Calculated properties

* orthorhombic ZnSiN$_{2}$ (space group Pna2$_{1}$, #33): PBEsol direction-averaged optical dielectric constant 5.200, long-wavelength index of refraction (isotropic average) 2.280 [observed: ZnSiN2 (Pna21): refractive index = 2.205 (film, at 676.4 nm, along c, TE max guided mode, assumed to be n_z)]
* BaCaBiBr (space group R-3m): PBEsol direction-averaged optical dielectric constant 6.340, long-wavelength index of refraction (isotropic average) 2.518, extraordinary minus ordinary refractive index -0.168
* CdB2PbO6 (space group R-3): GAM direction-averaged optical dielectric constant 4.217, long-wavelength index of refraction (isotropic average) 2.054, extraordinary minus ordinary refractive index -0.257
* Rb2RuO2Cl4 (space group I4/mmm): r2SCAN direction-averaged optical dielectric constant 2.881, long-wavelength index of refraction (isotropic average) 1.697
* trigonal InGa$_{4}$AlP$_{6}$ (space group P3m1, #156): PBEsol (remark: doubtful) direction-averaged optical dielectric constant 10.17, mean κ$_{lat}$ (T = 300 K) 37.03 W/mK, basal-plane (⊥ c) lattice thermal conductivity at T = 300 K 44.08 W/mK, lattice thermal conductivity in the c direction at 300 K 22.94 W/mK, mean κ$_{lat}$ of the monoisotopic crystal at T = 300 K 38.20 W/mK, long-wavelength index of refraction (isotropic average) 3.189
* monoclinic Na$_{4}$H$_{2}$O$_{2}$BrCl (space group Pm, #6): EV93 direction-averaged optical dielectric constant 2.408, long-wavelength index of refraction (isotropic average) 1.552
* orthorhombic BaSrMg$_{2}$SeS$_{3}$ (space group Pmm2, #25): r2SCAN+D3(BJ) direction-averaged optical dielectric constant 4.706, long-wavelength index of refraction (isotropic average) 2.169
* trigonal NaInSe$_{2}$ (space group P-3m1, #164), under biaxial strain of -3% in the (0001) plane: PBEsol (remark: doubtful) direction-averaged optical dielectric constant 7.665, long-wavelength index of refraction (isotropic average) 2.769